Calculated properties

Task: estimate the r2SCAN+rVV10 result for the reaction Ge-S + HF → Ge-F + H-S of one molecule with one Ge-S bond in amorphous GeS2 (at one 2.35 Å bond picked for a low transition state, with the attacked Ge bonded to 2 S, and the leaving S to 2 Ge at an angle of 83° to the bond, in the product) (remark: a learned potential made the glass; the attacked bond doesn't fully break).
Answer: distance from the attacked Ge to the leaving S 2.79 Å, distance from the attacked Ge to the molecule's F 1.81 Å, distance from the molecule's F to the transferred H 2.62 Å and distance from the leaving S to the transferred H 1.35 Å